- Co5Ag6Au in P3m1: BLYP density of states within about 0.4 eV of the Fermi level 0.804 states/eV per atom, spin polarisation near the Fermi level -64.00 %, largest spin moment on one atom 1.790 μB
- ZrTiSn2Te8 in P2/m: DFT-r2SCAN density of states within about 0.4 eV of the Fermi level 0.468 states/eV per atom
- TaWMoAs3 in P-6m2: vdW-DF-cx density of states within about 0.4 eV of the Fermi level 0.474 states/eV per atom
- Ag3CdNiSe4 in P-43m, spins ferromagnetic: DFT-PBEsol density of states within about 0.4 eV of the Fermi level 0.737 states/eV per atom, spin polarisation near the Fermi level -12.91 %, largest spin moment on one atom 0.603 μB
- CaMgCuS3 in P-6: DFT-PBE (remark: doubtful) density of states within about 0.4 eV of the Fermi level 0.513 states/eV per atom
- Mo4GaSe4S4 in Cm, -1.5% uniaxial strain along [001]: DFT-PBEsol (remark: doubtful) density of states within about 0.4 eV of the Fermi level 0.322 states/eV per atom, spin polarisation near the Fermi level -15.69 %
- BAlPSb in P3m1, at 4 GPa: DFT-PBE density of states within about 0.4 eV of the Fermi level 0.098 states/eV per atom
- C14 HfOs2: DFT-PBE density of states within about 0.4 eV of the Fermi level 0.895 states/eV per atom